Simulation summary

[HSE06] rhombohedral perovskite LaAlO₃, defect pair of a substitutional F impurity at the O site and a substitutional Si impurity at the Al site: binding energy of the complex for p-type limit, E_F = E_v (positive means attraction) = -0.25 eV, binding energy of the complex for E_F = E_v + E_g/2 (positive means attraction) = -0.25 eV, binding energy of the complex for n-type limit, E_F = E_c (positive means attraction) = -0.25 eV